DFT results

Interstitial F in 3C-SiC (F-43m) (charge +1, no free-carrier scattering, 1e20 defects/cm³) was studied in HSE06 (partly with r2SCAN force constants) + T-matrix and Boltzmann transport (remark: the same calculation in r2SCAN missed its lab check on dopants that give free carriers; the defect's scattering is probably a little low; may not be converged in the phonon mesh; from a small supercell, whose images affect the defect strongly; rough, as an atom is too loosely held to be harmonic), where its lattice thermal conductivity at 300 K (with only the defect's force-constant change, as if it had no mass) equals 319 W/(m K).